Calculations on a neutral P vacancy (site 1 of 3) in Y2RuNi3P4 [P-4m2] (30-atom cell, from the pure elements) with SOGGA11 (remark: doubtful: it includes the strain energy of another functional's geometry) yield a formation energy of 0.6 eV.
Calculations on a neutral Rh vacancy (site 3 of 3) in Sc6Rh5Ge [Immm] (24-atom cell, from the pure elements) with r²SCAN-L (remark: doubtful: it includes the strain energy of another functional's geometry) yield a formation energy of 1.9 eV.
Calculations on a neutral mercury-site vacancy (VHg) (site 4 of 4) in MgHg4Zn3S8 [No. 156] (48-atom supercell, elemental reference states) with PBEsol yield a formation energy of 2.4 eV.
With BEEF-vdW, we obtain for a neutral O vacancy (next to 2 Fe and 1 Hf) in PbFe2HfO6 [Amm2] (30-atom cell, from the pure elements) (remark: not the ground state; doubtful: it includes the strain energy of another functional's geometry) a formation energy of 3.7 eV.